First-principles data

r2SCAN+U+rVV10 gives monoclinic NaCuO2 in C2/m, monoclinic a shear modulus of 51 GPa and a Young's modulus of 127 GPa.